Simulation summary

## amorphous gallium zinc oxide with an atomic Ga:Zn ratio of 2:1, 48 Ga atoms, defect-free, quenched sample 2
DFT-r2SCAN results
remark: not checked against measurements; a learned potential made the glass
SD over atoms of the Ga 1s chemical shift (initial state): 0.29 eV
lowest initial-state Ga 1s core-level shift (CLS) with respect to the mean binding energy: -0.66 eV
highest Ga 1s binding energy shift from the atoms' average in the initial-state approximation: 0.69 eV

## amorphous InGaZnO4 with a low mass density of 4.75 g cm⁻³, 24 Ga atoms, defect-free, quenched sample 4
DFT-r2SCAN results
remark: not checked against measurements; a learned potential made the glass
SD over atoms of the Ga 1s chemical shift (initial state): 0.28 eV
lowest initial-state Ga 1s core-level shift (CLS) with respect to the mean binding energy: -0.56 eV
highest Ga 1s binding energy shift from the atoms' average in the initial-state approximation: 0.46 eV

## amorphous InGaZnO_x (In/Ga/Zn molar ratio 1/2/1), 36 Ga atoms, defect-free, quenched sample 4
DFT-r2SCAN results
remark: not checked against measurements; a learned potential made the glass
SD over atoms of the Ga 1s chemical shift (initial state): 0.25 eV
lowest initial-state Ga 1s core-level shift (CLS) with respect to the mean binding energy: -0.56 eV
highest Ga 1s binding energy shift from the atoms' average in the initial-state approximation: 0.48 eV

## amorphous gallium zinc oxide with an atomic Ga:Zn ratio of 1:2, 24 Ga atoms, defect-free, quenched sample 2
DFT-r2SCAN results
remark: not checked against measurements; a learned potential made the glass
SD over atoms of the Ga 1s chemical shift (initial state): 0.32 eV
lowest initial-state Ga 1s core-level shift (CLS) with respect to the mean binding energy: -0.63 eV
highest Ga 1s binding energy shift from the atoms' average in the initial-state approximation: 0.58 eV

## amorphous InGaZnO_x (In/Ga/Zn molar ratio 5/1/6), 6 Ga atoms, defect-free, quenched sample 1
DFT-r2SCAN results
remark: not checked against measurements; a learned potential made the glass
SD over atoms of the Ga 1s chemical shift (initial state): 0.27 eV
lowest initial-state Ga 1s core-level shift (CLS) with respect to the mean binding energy: -0.49 eV
highest Ga 1s binding energy shift from the atoms' average in the initial-state approximation: 0.32 eV

## amorphous InGaZnO_x (In/Ga/Zn molar ratio 2/3/1), 36 Ga atoms, defect-free, quenched sample 1
DFT-r2SCAN results
remark: not checked against measurements; a learned potential made the glass
SD over atoms of the Ga 1s chemical shift (initial state): 0.24 eV
lowest initial-state Ga 1s core-level shift (CLS) with respect to the mean binding energy: -0.55 eV
highest Ga 1s binding energy shift from the atoms' average in the initial-state approximation: 0.42 eV